Computed values

- alpha-Sn [Fd-3m], (110) surface, ending in half a plane of Sn over Sn: DFT-r2SCAN out-of-plane displacement of outer tin atoms (positive away from the slab centre) -1.61 Å
- (011) orthorhombic NaAlI4 surface [Pnma], terminated by I over I and I, from the bulk band edges: r2SCAN+rVV10 conduction band minimum below the vacuum level 2.59 eV
- Rh2CrSn [I4/mmm], (001) surface, ending in CrSn over 2 Rh: DFT-r2SCAN electron work function 4.18 eV
- wurtz-kesterite Cu2ZnSiS4, Mg_{Cu}, 2a site (0, 0.15, 0), most favorable growth conditions for the defect: r2SCAN with HSE06 band edges (remark: further charges may be stable) formation energy (charge +1, Fermi level at VBM) -0.41 eV, formation energy (charge -1, Fermi level at VBM) 4.78 eV
- monoclinic CaAl2O4 [P2_1/m], Vac_{Ca}: r2SCAN with HSE06 band edges ZPL energy for electron capture by the -1 charge state 5.04 eV, reorganization energy for electron capture by the q = -1 defect 1.27 eV, mean energy of the phonons coupled to electron capture by a center of charge -1 72 meV, lower bound on the Huang–Rhys factor S for electron capture in charge state -1 17.7, classical CC-diagram barrier to nonradiative electron trapping by a defect of charge -1 2.80 eV, photoluminescence peak energy for radiative recombination of a conduction-band electron with the defect in charge state -1 3.77 eV
- monoclinic CaMgBr4 [C2/m]: r2SCAN+rVV10 Mg–Br nearest-neighbor distance 2.67 Å, Ca–Br nearest-neighbor distance 2.86 Å
- sinoite (Si2ON2), In_{Si}, growth conditions giving the lowest defect formation energy: r2SCAN with HSE06 band edges (remark: further charges may be stable) formation energy (charge 0, Fermi level at VBM) 4.62 eV, formation energy (charge -1, Fermi level at VBM) 6.07 eV
- orthorhombic GeAsS [Pnna], Vac_{S}: DD-RSH-CAM (remark: further charges may be stable) transition level (0/+2) above Ev 0.36 eV, transition level (0/+2) below Ec 2.47 eV, acceptor level (-1/0) above Ev 2.07 eV, acceptor level (-1/0) below Ec 0.75 eV, double acceptor level (-2/-1) above Ev 2.56 eV, double acceptor level (-2/-1) below Ec 0.27 eV
- fluorite CaF2, Vac_{F}–H_{i}: DFT-HSE06 (remark: the atom fills the vacancy; at or just beyond a band edge in HSE06) transition level (-2/0) above Ev 9.46 eV, transition level (-2/0) below Ec -0.01 eV
- (101) tetragonal Sr5Sn3 surface [I4/mcm], terminated by Sr over Sr and Sn and, on the other side, terminated by Sr over Sn: DFT-r2SCAN γ_avg 0.66 J/m^2, mean direction-averaged surface stress (tensile positive) 0.4 N/m
- (001) monoclinic Mg2Sn2As3P surface [C2], terminated by half a layer of As over Mg, from the bulk band edges: DFT-HSE06 ionization potential (IP) 4.97 eV
- tetragonal ordered Cd0.5Zn0.5Se [P-4m2], Li_{Cd}, growth conditions giving the lowest defect formation energy: r2SCAN+rVV10 with HSE06 band edges formation energy (charge +1, Fermi level at VBM) 1.29 eV, formation energy (charge 0, Fermi level at VBM) 0.98 eV, formation energy (charge -1, Fermi level at VBM) 1.06 eV